* gaseous Rh(PF3)3, name: tris(trifluorophosphine)rhodium: binary-encounter-Bethe (BEB) theory on G0W0 levels//ωB97X-D3(BJ) (remark: not checked against measurements) total electron-impact ionization cross section Q_ion(10 eV) 0.298 Å², total electron-impact ionization cross section Q_ion(12 eV) 1.10 Å², total electron-impact ionization cross section Q_ion(15 eV) 2.44 Å², total electron-impact ionization cross section Q_ion(20 eV) 5.70 Å², total electron-impact ionization cross section Q_ion(30 eV) 12.8 Å², total electron-impact ionization cross section Q_ion(50 eV) 20.0 Å²
* ZrF₄ bulk phase in C2/c, etch reaction ZrF4(s) + DME(g) → ZrF4(DME)(g) (DME = 1,2-dimethoxyethane): HSE06-D3(BJ)//r2SCAN+rVV10 (remark: only r2SCAN+rVV10 has a lab check's verdict) overall reaction energy per atom removed 1.09 eV
* Si–C bond breaking by HF molecules in aqueous solution for SiF₃–CH₂F, a cluster model of an unexposed or plasma-treated low-k dielectric film, extra explicit waters: 3, etchant: 1 M, mechanism: associative: ωB97M-V/C-PCM//B3LYP-D4 (remark: this method missed its lab check; the change with temperature is unreliable) per-bond log10 TST rate (rate in s⁻¹) for 1 M etchant at T = 80 °C -8.5
* V₂N in No. 162, In diffusion by exchange with a vacancy, substituting for V, as a complex with a vacant V site: r2SCAN meta-GGA (remark: not checked against measurements; activation energies built on it missed their lab check) E_m along [001] 3.04 eV, upper bound on the migration barrier for three-dimensional diffusion 3.07 eV, energy of the highest solute–vacancy exchange transition state above the lowest-energy solute–vacancy pair 3.01 eV